First-principles data

Crystal; Method; Remark; Result
single Cu adatom at a B-type step on Cu(111) with Al in every other edge site; transition-state theory on r2SCAN+rVV10; "this method missed its lab check on barriers; the added element's arrangement is assumed; the prefactor is assumed, and may be tenfold off; only a scale, as the barrier is under 3 kT"; "exchange-mediated step-descent rate per path, 250 °C 2.1e+11 s⁻¹; exchange-mediated step-descent rate per path, 400 °C 3.5e+11 s⁻¹"
a single Rh adatom at a B step (with a triangular microfacet), with Ag in every second site of its edge, of Rh(111); transition-state theory on PBEsol; "the same calculation in r2SCAN+rVV10 missed its lab check on barriers; the adatom is metastable, as it's lower once it enters or rearranges the surface; the added element's arrangement is assumed; the prefactor is assumed, and may be tenfold off"; "exchange-mediated step-descent rate per path, 25 °C 500000 s⁻¹; exchange-mediated step-descent rate per path, 100 °C 1.1e+07 s⁻¹; exchange-mediated step-descent rate per path, 250 °C 3.5e+08 s⁻¹; exchange-mediated step-descent rate per path, 400 °C 2.4e+09 s⁻¹"